Formula, Functional, Remark, Decadic logarithm of k∞ in s⁻¹ at a temperature of 200 °C, Decadic logarithm of k∞ in s⁻¹ at a temperature of 300 °C, Decadic logarithm of k∞ in s⁻¹ at a temperature of 400 °C
the gas-phase reaction Zr(tBu)Cl3 → ZrHCl3 + Me2C=CH2, transition-state theory on r2SCAN-D4//PBE0-D3(BJ), not checked against measurements; the saddle lies below the separated products, 0.1, 2.4, 4.1
gas-phase reaction MoEt4 → MoHEt3 + C2H4, transition-state theory on ωB97M-V//PBE0-D3(BJ), not checked against measurements, -3.5, -0.8, 1.2
gas-phase reaction AsH2(OiPr) → AsH3 + Me2CO, transition-state theory on r2SCAN-D4//PBE0-D3(BJ), not checked against measurements, -15.0, -10.1, -6.6
gas-phase reaction SiMe3(NHiPr) → SiMe3(NH2) + propene, transition-state theory on r2SCAN-D4//PBE0-D3(BJ), not checked against measurements, -17.8, -12.4, -8.6
gas-phase reaction AlMe2(NiPr2) → AlHMe2 + iPrN=CMe2, transition-state theory on ωB97M-V//PBE0-D3(BJ), not checked against measurements; the saddle lies below the separated products, -1.7, 1.0, 2.8
gas-phase reaction La(NHMe)3 → LaH(NHMe)2 + HN=CH2, transition-state theory on CCSD(T)//PBE0-D3(BJ), not checked against measurements; the saddle lies below the separated products, -3.5, 0.4, 3.1
the gas-phase reaction ZnMe(NEtMe) → ZnMe(NHMe) + C2H4, transition-state theory on r2SCAN-D4//PBE0-D3(BJ), not checked against measurements, -14.9, -10.0, -6.5
the gas-phase reaction SiPh(OMe)3 → SiHPh(OMe)2 + HCHO, transition-state theory on ωB97M(2)//PBE0-D3(BJ), not checked against measurements, -22.0, -15.9, -11.6
the gas-phase reaction Hf(NEt2)(OMe)3 → HfH(OMe)3 + EtN=CHMe, transition-state theory on ωB97M(2)//PBE0-D3(BJ), not checked against measurements; the saddle lies below the separated products, -5.9, -2.6, -0.3
gas-phase reaction SiH3(OiPr) → SiH2 + iPrOH, transition-state theory on ωB97M-V//PBE0-D3(BJ), not checked against measurements, -21.7, -15.5, -11.2
gas-phase reaction GaH2(NEt2) → GaH2(NHEt) + C2H4, transition-state theory on r2SCAN-D4//ωB97M-V, not checked against measurements, -18.2, -12.6, -8.6
gas-phase reaction Zr(OEt)4 → Zr(OH)(OEt)3 + C2H4, transition-state theory on CCSD(T)//PBE0-D3(BJ), not checked against measurements, -16.8, -11.3, -7.4
gas-phase reaction BCl2(NHiPr) → BHCl2 + HN=CMe2, transition-state theory on PBE0-D3(BJ), not checked against measurements; the saddle lies below the separated products, -10.8, -6.6, -3.6
the gas-phase reaction ZrCl3(NMe2) → ZrHCl3 + MeN=CH2, transition-state theory on ωB97M-V//PBE0-D3(BJ), not checked against measurements; the saddle lies below the separated products, -7.4, -3.8, -1.2
gas-phase reaction Sn(iPr)Cl3 → SnHCl3 + propene, transition-state theory on CCSD(T)//PBE0-D3(BJ), not checked against measurements, -22.5, -16.2, -11.8
gas-phase reaction TaF4(NiPr2) → TaHF4 + iPrN=CMe2, transition-state theory on ωB97M-V//PBE0-D3(BJ), not checked against measurements; the saddle lies below the separated products, -5.7, -2.4, -0.1
gas-phase reaction PH2(OMe) → PH + MeOH, transition-state theory on r2SCAN-D4//PBE0-D3(BJ), not checked against measurements; the products need a change of spin, -14.7, -9.8, -6.2
gas-phase reaction SiH3Et → SiH4 + C2H4, transition-state theory on ωB97M(2)//PBE0-D3(BJ), not checked against measurements, -25.2, -18.6, -13.9
gas-phase reaction B(OEt)3 → B(OH)(OEt)2 + C2H4, transition-state theory on ωB97M(2)//PBE0-D3(BJ), not checked against measurements, -16.6, -11.2, -7.4
gas-phase reaction IrHF2 → IrF + HF, transition-state theory on ωB97M-V//PBE0-D3(BJ), "not checked against measurements; the saddle lies below the separated products; unsure, as CCSD(T) disagrees; spin-orbit coupling is treated only roughly", -5.5, -1.7, 1.0
gas-phase reaction Sc(OEt)3 → ScH(OEt)2 + MeCHO, transition-state theory on CCSD(T)//PBE0-D3(BJ), not checked against measurements; the saddle lies below the separated products, -9.5, -4.6, -1.2
gas-phase reaction W(OMe)6 → WH(OMe)5 + HCHO, transition-state theory on ωB97M(2)//PBE0-D3(BJ), not checked against measurements, -13.1, -8.4, -5.2
the gas-phase reaction SbH2(NEtMe) → SbH + HNEtMe, transition-state theory on CCSD(T)//PBE0-D3(BJ), not checked against measurements; the products need a change of spin, -4.7, -1.5, 0.7
the gas-phase reaction Ti(NEtMe)4 → TiH(NEtMe)3 + MeN=CHMe, transition-state theory on r2SCAN-D4//PBE0-D3(BJ), not checked against measurements, -8.2, -4.5, -2.0